A slab model of the (10-10) surface of Co3AuSn2 (≈11-Å-thick layer, indices in the ordered crystal's lattice basis) was studied in DFT (PBEsol), where its lattice constant a equals 4.306 Å, its lattice constant b equals 5.344 Å, its mean distance to the nearest neighbour equals 2.554 Å and its height between the outermost atoms equals 10.11 Å.